With HSE, we obtain for Ca<sub>2</sub>PbS<sub>6</sub>U [No. 146] a theoretical least direct gap of 1.65 eV, a theoretical band gap with spin-orbit coupling of 1.10 eV and a theoretical least direct gap with spin-orbit coupling of 1.36 eV.
With r2SCAN+rVV10, we obtain for I<sub>8</sub>Pu<sub>3</sub>Rb [No. 166] a plasma frequency of 0.33 eV, a rms Fermi velocity of 0.35 ×10⁵ m/s, a resistivity times mean free path of 173 ×10⁻¹⁶ Ω m², a lowest plasma frequency of 0.11 eV, a highest plasma frequency of 0.40 eV and a resistivity times mean free path along best axis of 122 ×10⁻¹⁶ Ω m².
With r2SCAN+U, we obtain for Cr<sub>3</sub>Mn<sub>3</sub>O<sub>16</sub>Ti<sub>2</sub> [No. 1] a magnetic moment of 0.62 μB/atom.
With HSE, we obtain for C<sub>13</sub>H<sub>12</sub>N<sub>4</sub>O<sub>2</sub> [No. 11] a theoretical least direct gap of 2.41 eV and a theoretical band gap with spin-orbit coupling of 2.41 eV.